We ran PET-MAD-S 1.6 (machine-learned potential) on Cd5MgSr (I-4m2) and found that its G_Hill is 20.40 GPa, its E_Hill is 53.27 GPa, its elastic constant C11 is 79.57 GPa, its elastic constant C12 is 33.22 GPa, its elastic constant C13 is 22.63 GPa and its elastic constant C33 is 95.33 GPa. When Nb3CN2 (I4/mmm) is calculated with PET-OMAD-S (machine-learned potential), the G_Hill is 150.9 GPa, the E_Hill is 385.5 GPa, the elastic constant C11 is 486.4 GPa, the elastic constant C12 is 295.3 GPa, the elastic constant C13 is 108.3 GPa and the elastic constant C33 is 605.1 GPa. When LiNa2Rh3Sn3Zr3 (Imm2) is calculated with GGA-PBEsol, the G_Hill is 63.86 GPa, the E_Hill is 163.8 GPa, the frequency of the highest optical mode at Γ in the computed cell is 393.0 1/cm, the mixing energy relative to LiZrRhSn and NaZrRhSn in the F-43m structure is 4.129 meV per atom, the Hill-averaged Poisson ratio is 0.282 and the polycrystalline P-wave velocity is 5.147 km s⁻¹. We ran PET-MAD-S 1.6 (machine-learned potential) on Al4N3P (P-43m) and found that its G_Hill is 101.1 GPa, its E_Hill is 253.0 GPa, its frequency of the highest optical mode at Γ in the computed cell is 607.3 1/cm, its mixing energy relative to AlP and AlN in the F-43m structure is 282.8 meV per atom, its Hill-averaged Poisson ratio is 0.251 and its Vickers hardness H_V from an empirical formula is 15.27 GPa. When In7AlSb8 (R3m) is calculated with GGA-PBEsol, the G_Hill is 21.25 GPa, the E_Hill is 54.87 GPa, the elastic constant C11 is 75.93 GPa, the elastic constant C12 is 29.93 GPa, the elastic constant C13 is 25.28 GPa and the elastic constant C33 is 80.98 GPa. When ordered Cs0.25K0.25Rb0.5LiTe (I4mm) is calculated with PET-OMAD-S (machine-learned potential), the G_Hill is 10.36 GPa, the E_Hill is 26.05 GPa, the frequency of the highest optical mode at Γ in the computed cell is 314.6 1/cm, the mixing energy relative to CsRbLi2Te2 and KRbLi2Te2 in the P4mm structure is 1.882 meV per atom, the Hill-averaged Poisson ratio is 0.257 and the polycrystalline P-wave velocity is 2.862 km s⁻¹. We ran PET-MAD-S 1.6 (machine-learned potential) on CaF4Rb2 (I4/mmm) and found that its G_Hill is 20.67 GPa, its E_Hill is 53.13 GPa, its elastic constant C11 is 91.88 GPa, its elastic constant C12 is 12.16 GPa, its elastic constant C13 is 20.71 GPa and its elastic constant C33 is 79.78 GPa. We ran PET-OMat-S (machine-learned potential) on CaMn2NP (Cmcm) and found that its G_Hill is 78.05 GPa, its E_Hill is 195.4 GPa, its Hill-averaged Poisson ratio is 0.252, its polycrystalline P-wave velocity is 6.840 km s⁻¹, its S-wave velocity of the polycrystalline material is 3.939 km s⁻¹ and its elastic Debye temperature θ_D is 555.7 K. We ran PET-OMat-S (machine-learned potential) on C4TaTiV2 (R3m) and found that its G_Hill is 184.8 GPa, its E_Hill is 453.0 GPa, its elastic constant C11 is 515.4 GPa, its elastic constant C12 is 146.2 GPa, its elastic constant C13 is 166.7 GPa and its elastic constant C33 is 485.4 GPa. When LaPPd5 (P4/mmm) is calculated with PET-OMat-S (machine-learned potential), the G_Hill is 35.09 GPa, the E_Hill is 95.92 GPa, the elastic constant C11 is 162.1 GPa, the elastic constant C12 is 118.5 GPa, the elastic constant C13 is 85.18 GPa and the elastic constant C33 is 178.2 GPa. When Ga3NiPt2Y3 (P-62m) is calculated with GGA-PBEsol, the G_Hill is 43.06 GPa, the E_Hill is 114.8 GPa, the elastic constant C11 is 160.6 GPa, the elastic constant C12 is 80.60 GPa, the elastic constant C13 is 100.6 GPa and the elastic constant C33 is 150.2 GPa. We ran SevenNet-0 (machine-learned potential) on CdMg6S7 (R3m) and found that its G_Hill is 21.28 GPa, its E_Hill is 56.37 GPa, its elastic constant C11 is 88.22 GPa, its elastic constant C12 is 38.86 GPa, its elastic constant C13 is 33.61 GPa and its elastic constant C33 is 93.16 GPa.